| compound | symmetry | case | method | remark | result |
|---|---|---|---|---|---|
| amorphous 10:1:1 indium-gallium-zinc oxide | - | O atom (bonded to 3 In at 2.05 to 2.21 Å), defect-free, quenched sample 3 | DFT (r2SCAN) | such values missed their lab check; a learned potential made the glass | oxygen-17 quadrupolar coupling C_Q 5.73 MHz; quadrupolar asymmetry parameter ηQ 0.86 |
| Ru(CH3C(CH)C(CH2)CH3)(CO)3 adsorbed on Ru/Si-terminated CsCl-type RuSi(110) | - | - | rev-vdW-DF2 | - | shortest interfacial Ru–Si bond, adsorbate Ru to surface Si 2.51 angstrom; minimum Ru-Ru bond length between adsorbate and surface 2.85 angstrom; shortest interfacial C–Ru bond, adsorbate C to surface Ru 2.01 angstrom; longest Ru–C bond in the adsorbed species 2.22 angstrom; maximum C-C bond length within the adsorbate 1.52 angstrom; longest C–O bond in the adsorbed species 1.18 angstrom |
| [TiOF(OH)₃]²⁻ anion in water | - | distorted square pyramidal, singlet | B3LYP-D4/C-PCM with no outer waters | - | bond length r(O-H) at the H bearing the most positive charge 0.968 angstrom; vibrational ZPE 109.4 kJ mol⁻¹; Ti coordination number 5 |
| elementary step CHCCHCHCHCHO* + O* → CHCCHCCHCHO* + OH* on Ru(0001) | - | - | harmonic transition-state theory on rev-vdW-DF2 | this method missed its lab check on barriers | 200 °C forward rate constant per site at unit coverages, log10(k/s⁻¹) -1.7; 300 °C forward rate constant per site at unit coverages, log10(k/s⁻¹) 1.0; 400 °C forward rate constant per site at unit coverages, log10(k/s⁻¹) 2.8; log10 kb (s⁻¹ per site, unit coverages) at 300 °C 3.6 |
| breaking of the Si-N bond by H₂F₃⁻(aq) in SiN_x modeled as the cluster Si(NHSiH₃)₂F-NHSiH₃ | - | 3 further explicit waters, etchant at 1 mol/L, associative path | PBE0-D3(BJ)/SMD//B3LYP-D4 | this method missed its lab check | G_rel of the 3rd TS (Si-N bond-breaking step, T = 25 °C, zero at isolated reactants) 22.0 kJ mol⁻¹; product-complex free energy at 25 °C, referenced to the free reactants -47.8 kJ mol⁻¹ |
| W | Im-3m | interstitial C, most stable site, C next to 6 W, C taken from CH4 with release of H2 | r2SCAN+rVV10 on rescaled r2SCAN geometries | the same calculation in r2SCAN missed its lab check on heats of solution | solution energy without ZPE correction 3.28 eV; heat of solution with the ZPE correction calculated in r2SCAN 2.74 eV |
| binding of H₂O₂ to [Zr(O₂)(OH)₂(H₂O)₂] in water to give [Zr(O₂)₂(H₂O)₄] | - | ligand, in any protonation state: peroxide | r2SCAN-D4/SMD//B3LYP-D4 with no outer waters | not checked against measurements, and ωB97M-V/SMD's mean absolute error on binding constants is 8.1 log units | log10 equilibrium constant (25 °C) 2.4 |
| Si₀.₅Ge₀.₅(100) with coadsorbed OH (on every dimer Si) and H (on every dimer Ge) in an alternating-side pattern along the row | - | etch step (*Ge)(*GeH)(*Si)Si(OH) + HF(g) + HF(g) → (*GeH)(*Si)SiF(OH) + *GeH + HF(g) (HF breaking the Si-Ge back bond, with a second HF as the proton's relay), at the Si that starts bonded to O at 1.66, Si at 2.36, Ge at 2.39 and Ge at 2.47 Å, whose 2.39 Å bond breaks, 1.22 nm² cell | HSE06-D3(BJ)//r2SCAN+rVV10 with a ωB97M-V cluster correction | r2SCAN+rVV10 missed its lab check on barriers; one random arrangement of the alloy | E_act (adsorbed reactants → TS) 1.96 eV; relative TS energy (separated reactants = 0) 0.64 eV; reverse activation energy relative to the adsorbed products 1.76 eV |
| amorphous phase of InGaZnO₄ (3 K/ps quench) | - | O atom (bonded to 1 In and 2 Ga; 3.89 Å from the defect) at an O vacancy (charge 0; the missing O was bonded to 1 In, 1 Ga and 1 Zn; nearest metals In at 1.7 Å, Zn at 2.0 Å, Ga at 2.1 Å, Zn at 2.8 Å and Ga at 3.1 Å) | LAK on r2SCAN geometries | such values missed their lab check; a learned potential made the glass; it may ionize in a larger cell | oxygen-17 quadrupolar coupling C_Q 3.47 MHz |
| stack of amorphous SiO2 on rutile SnO2(101) | - | interface 1 | hybrid DFT (HSE06) | one small model of the interface; this method missed its lab check | valence band offset (VBM of rutile SnO2 less that of amorphous SiO2) -0.14 eV; conduction band offset (CBM of amorphous SiO2 less that of rutile SnO2) 4.75 eV |
| aqueous cleavage of the B-O bond of B(OH)2-OSi(OH)3 (a cluster model of borosilicate glass) by water (helped by acetic acid) | - | 3 further explicit waters, etchant at 1 mol/L, associative path | ωB97M-V/C-PCM//B3LYP-D4 | this method missed its lab check | Gibbs energy change ΔG for forming the prereaction complex from the separated reactants at 25 °C 10.2 kJ mol⁻¹; relative Gibbs energy of TS1 (B-O formation, 25 °C, separated reactants taken as zero) 44.5 kJ mol⁻¹; ΔG of the first intermediate (adduct) vs. separated reactants at 25 °C 28.5 kJ mol⁻¹; ΔG of the second intermediate vs. separated reactants (adduct, 25 °C) 48.1 kJ mol⁻¹; G_rel of the 3rd TS (B-O bond-breaking step, T = 25 °C, zero at isolated reactants) 49.6 kJ mol⁻¹; product-complex free energy at 25 °C, referenced to the free reactants 22.0 kJ mol⁻¹ |
| NaTaO₃ adopting a defect-pyrochlore lattice | - | stress-free | DFT (LDA) | not checked against measurements; the defect-pyrochlore cell's phonons weren't tested | relative phase energy E − E(perovskite) 621.1 meV per formula unit |
| Ni2NbSn | Fm-3m | r2SCAN structure | HSE06 + Boltzmann transport with a constant relaxation time | the same calculation in r2SCAN missed its lab check on Hall coefficients for a constant mean free path; the lattice has imaginary phonons at 295 K in one or more functionals | ordinary Hall effect (OHE) coefficient at 295 K (weak field, negative for electrons) -2.48 ×10⁻¹⁰ m³/C |
| the gas-phase dissociative ionization e⁻ + Ni(MeCp)(allyl) → Ni(allyl)⁺ + MeCp + 2 e⁻ | - | - | r2SCAN-D4//ωB97X-D3(BJ) | not checked against measurements | 0 K thermochemical threshold energy 10.76 eV |
| W-doped antipolar o-Hf₀.₅Zr₀.₅O₂ (Pbca) with 6.25% W and 3.12% compensating vacancies, both as fractions of the cation sites | - | stress-free, one quasi-random Zr15Hf14W2O64 cell | r2SCAN+rVV10 | - | cell volume per cation 33.05 Å³ |
| surface reaction HCOOH_ads → HCOO_ads + H_ads on Mo(110) with 2.7 × 10¹⁴ cm⁻² of preadsorbed CH₂CHCH₂ | - | 1.12 nm² cell | rev-vdW-DF2 | this method missed its lab check on clean surfaces' barriers; the barrier may be too high, as the path starts above the reactants' lowest state; any barrier to entering the layer is left out | transition-state level on the energy profile, with the gas-phase reactant as zero -0.77 eV |
| the gas-phase dissociative electron attachment e⁻ + IrF3(NH2) → IrF3 + NH2⁻ | - | - | ωB97M-V//ωB97X-D3(BJ) | not checked against measurements | 0 K thermochemical threshold energy 2.37 eV |
| dissociation of adsorbed N(CH₃)₂ into CH₃NCH₂* and H* on Al-terminated θ-CuAl₂(001) | - | - | harmonic transition-state theory on optB88-vdW//rev-vdW-DF2 | the same calculation in rev-vdW-DF2 missed its lab check on barriers; the barrier may be too low, as DFT didn't follow the whole path | 200 °C forward rate constant, log10(k/s⁻¹) 4.7; 300 °C forward rate constant, log10(k/s⁻¹) 6.2; 400 °C forward rate constant, log10(k/s⁻¹) 7.3; log10 kb (s⁻¹ per site, unit coverages) at 300 °C 3.0 |
| Hf in place of Al at the 180° domain wall on (21-30) in wurtzite AlN | - | an IDB* with a kink every 2½ cells, whose step moves those kinks, at +2% biaxial strain across the polar axis, charge +1, one defect per 82 Å² of wall | PBEsol on r2SCAN+rVV10 geometries | not checked against measurements; uncorrected for its images' field, which can attract the wall | defect binding energy at the domain wall, where positive values favour binding 0.107 eV; energy difference between the two domains (absolute value) 0.000 eV |
| indium gallium oxide (amorphous, 3 In per 1 Ga) | - | Ga atom (bonded to 4 O at 1.81 to 1.88 Å), defect-free, quenched sample 3 | r2SCAN with semicore states | such values missed their lab check; a learned potential made the glass | nuclear quadrupole coupling constant C_Q of ⁷¹Ga 21.5 MHz |
| substitutional Br on one Sc site 2.6 Å below the Sc-terminated ScSi(010) surface | - | axes c < a < b, Br relaxes off the site | BEEF-vdW on rescaled rev-vdW-DF2 geometries | the same calculation in rev-vdW-DF2 missed its lab check on pure metals; run without spin, though it may be magnetic | Br_Sc defect formation energy with chemical potentials fixed by gas-phase HBr minus ½ H₂ for Br and the elemental solid for Sc 3.90 eV |
| Si3Ge (P-4m2) with Sb on 4.17% of the Si sites (1.5×10²¹ cm⁻³) | - | ordered alloy, periodic array of neutral dopants, site beside 2 Si and 2 Ge, at the undoped r2SCAN lattice, site symmetry mm2, no spin-orbit coupling | DFT (r2SCAN) | not checked against measurements; another form is close in energy, and other methods may prefer it; the sampled k-points may miss some valleys | Fermi energy above the conduction band edge for jellium doping of the pure host to the same electron density 0.534 eV |
| hydroxylated m-ZrO₂(1̄11) slab with 4.5 bridge-bonded OH per nm² of surface | - | C atom (bonded to 3 H and C) of intact adsorbed EtOH, coverage 0.75 per nm² | r2SCAN ΔSCF on r2SCAN+rVV10 geometries | its lab check passed, but had no case like this; a bond of the surface opens | binding energy Eb of the carbon 1s level with respect to the vacuum level of the surface without adsorbates (calibrated to one measured line) 290.09 eV |
| interstitial O in amorphous In-Ga oxide (In:Ga = 2:1) | - | charge 0, as a peroxide ion, with O bonded to Ga at 2.07 Å, In at 2.31 Å, In at 2.55 Å, and O bonded to In at 2.14 Å, In at 2.19 Å | DFT (r2SCAN) | a learned potential made the glass | bond length d(O-O) 1.463 angstrom; largest harmonic vibrational wavenumber with only the defect atoms free to move 908 cm-1; average Bader charge of those O atoms -0.70 e |
| gas-phase dissociation MoCl5(NHMe2)⁺ → MoCl4(NHMe2) + Cl⁺ | - | - | ωB97M-V//ωB97X-D3(BJ) | not checked against measurements; far from the other functionals; a ground state's spin is unsure | ΔE_diss(0 K) 5.70 eV |
| AlH(CH₃)₂Br* → AlH(CH₃)₂* + Br* on Al/Sc-terminated Al₃Sc(111) | - | - | r2SCAN+rVV10//rev-vdW-DF2 | this method puts whole depositions too far uphill | reaction energy for separately adsorbed reactants and products -0.24 eV |
| complexation reaction [NbOF₂(OH)(H₂O)₂] + HF ⇌ [NbOF₃(H₂O)₂] + H₂O in aqueous medium | - | - | ωB97M-V/SMD//B3LYP-D4 with 12 explicit outer waters | not checked against measurements, and ωB97M-V/SMD's mean absolute error on binding constants is 1.8 log units | log10 equilibrium constant (25 °C) 3.1; ΔG° of reaction at 25 °C -17.9 kJ mol⁻¹ |
| fluorine-passivated β-Ga₂O₃(010) with 11.6 fluorine atoms per nm² | - | reaction Ga* + F* + Ga(NMe2)3(g) → Ga(NMe2)* + GaF(NMe2)2(g) at a top Ga atom (originally bonded to 3 F and 2 O), 1.37 nm² cell | r2SCAN+rVV10 | not checked against measurements; the surface is metastable, as it has a lower form | energy change on ligand uptake -1.21 eV |
| amorphous 4:1:1 indium-gallium-zinc oxide | - | O atom (bonded to 2 In and 1 Ga; 2.85 Å from the defect) at an O vacancy holding one H (charge +1; as H on metal; the missing O was bonded to 1 In and 2 Ga; nearest metals Ga at 1.8 Å, In at 2.3 Å, Ga at 2.7 Å, In at 3.6 Å and In at 3.6 Å) | DFT (r2SCAN) | not checked against measurements; a learned potential made the glass; without the cell's charged background, about 0.2 eV higher per unit of positive charge; with the core hole its sign may differ | initial-state oxygen 1s core-electron binding energy minus its mean value in the film without defects -0.33 eV; O 1s binding energy shift in the initial-state approximation, relative to the same atom without the defect 0.11 eV |
| indium gallium oxide (amorphous, 1 In per 5 Ga) | - | O atom (bonded to 3 Ga; 3.18 Å from the defect) at an O vacancy holding one H (charge -1; as H on metal; the missing O was bonded to 3 Ga; nearest metals Ga at 2.1 Å, Ga at 2.2 Å, Ga at 2.3 Å, Ga at 3.1 Å and Ga at 3.7 Å) | LAK on r2SCAN geometries | such values missed their lab check; a learned potential made the glass; metals trap two of the electrons, and in HSE06 such forms are almost never as stable as charge +1; includes a lasting rearrangement of the glass | oxygen-17 quadrupolar coupling C_Q 4.61 MHz |
| amorphous 2:2:1 indium-gallium-zinc oxide | - | O atom (of a hydroxyl; neighbours Ga at 1.86 Å (which has 4 O), Ga at 1.92 Å (6 O); H at 0.996 Å; 1.0 Å from the defect) at interstitial H (charge +1; as a hydroxyl; nearest metals Ga at 2.3 Å, Ga at 2.4 Å, Ga at 2.6 Å, Zn at 2.7 Å and In at 2.7 Å), 1 eV broadening, energy scale calibrated to ZnO's measured peak | r2SCAN with a full core hole | such values missed their lab check; a learned potential made the glass | O K-edge absorption onset at a cross section of 0.25 Mb 534.24 eV; E_centroid (O K-edge XAS, 528–548 eV) 539.89 eV; X-ray energy at which the O K-edge absorption has its only peak 538.1 eV |
| gaseous Zr(NCO)(OMe)3⁺ | - | doublet, cation of: (isocyanato)trimethoxozirconium | ωB97X-D3(BJ) | - | Hirshfeld charge q(Zr) 0.99 e; Hirshfeld charge on the isocyanato ligand -0.21 e; Hirshfeld charge of the least positive methoxo (OCH₃) ligand -0.07 e; max q_Hirshfeld(OMe ligand) 0.37 e; Hirshfeld Nα − Nβ for the Zr atom 0.01; Hirshfeld spin population on the isocyanato ligand 0.00 |